First-principles data

With PET-OMat-S (machine-learned potential), we obtain for Ag4SnSb (space group P4/mmm, No. 123) a volume per atom of 20.7 Å³ per atom.
With PBEsol, we obtain for Pt5Cu4 (space group I4/mmm) an electronic DOS in a window of about ±0.2 eV centered on the Fermi energy of 0.942 states/eV per atom, an arithmetic mean of the Voigt and Reuss shear moduli of 66.46 GPa, a Young's modulus (Voigt–Reuss–Hill average) of 182.0 GPa, an elastic stiffness constant C11 of 363.5 GPa, an elastic stiffness constant C12 of 150.2 GPa and an elastic stiffness constant C13 of 198.5 GPa.
Calculations on WPd2Ag (space group P4/mmm) with PBEsol yield a volume per atom of 15.2 Å³ per atom.
Calculations on SrAgIn2 (space group R3m, No. 160) with PET-OMAD-S (machine-learned potential) yield a bulk elastic modulus of 39 GPa.
With HISS, we obtain for YZrLi2 (space group Fm-3m, No. 225) a volume per atom of 22.4 Å³ per atom.
With PBEsol, we obtain for MgLaCd2 (space group Fm-3m, No. 225) a volume per atom of 24.6 Å³ per atom.
Calculations on layered perovskite strontium pyroniobate (space group Cmc21, No. 36) with r2SCAN yield a formation enthalpy of -3.20 eV/atom.
With r2SCAN, we obtain for Cs5H3F2 (space group C2/m, No. 12) (+2.4% biaxial strain in the (001) plane) (remark: without LO-TO splitting) a highest Γ-point phonon frequency of 636 cm-1.
Calculations on ordered In0.5Al0.5N (space group P-4m2, No. 115) (at 3 GPa) with PBEsol+D3 yield a computed VBM–CBM gap of 1.36 eV. In the lab, In0.5Al0.5N (alloy, wurtzite, P63mc) shows an optical gap of 2.56 eV (film, sputtered on sapphire, degenerate n-type 10^20-10^21 cm-3, Burstein-Moss shifted).
Calculations on Sr2HfSe4 (space group I4/mmm, No. 139) with HSE06 yield a computed lowest direct bandgap of 1.246 eV and an orientationally averaged effective hole mass (harmonic average) of 0.618 m0.
Calculations on TaRu5 (space group Amm2) with r2SCAN+D3(BJ)-ATM+SOC yield an electronic DOS in a window of about ±0.4 eV centered on the Fermi energy of 0.950 states/eV per atom.
With HISS, we obtain for V2In (space group I4/mmm, No. 139) (+3% uniaxial strain along [001]) an electronic DOS in a window of about ±0.2 eV centered on the Fermi energy of 0.386 states/eV per atom, an average electron speed at the Fermi level of 6.225 10⁵ m/s, an E_strain of 6.981 meV/atom and a uniaxial stress (+ tensile, − compressive) of 4.644 GPa.
With r2SCAN, we obtain for ordered KNa0.5Li0.5S0.5Se0.5 (space group Pmm2, No. 25) (+0.5% biaxial strain in the (100) plane) a maximum distance from K to its first-shell neighbors of 3.494 Å and an ε⊥ (normal to the (100) plane) of -0.327 %.
Calculations on TaPd (space group Pmma) with MACE-MPA-0 (machine-learned potential) (remark: without LO-TO splitting) yield a highest Γ-point phonon frequency of 164 cm-1.
With rMS-RPBEl, we obtain for Be2Hg5Te7 (space group R3m, No. 160) a computed VBM–CBM gap of 0.00 eV.
With PBE0, we obtain for ordered Sc0.25In0.5Al0.25N (space group Amm2, No. 38) (at 4 GPa) a computed VBM–CBM gap of 3.13 eV.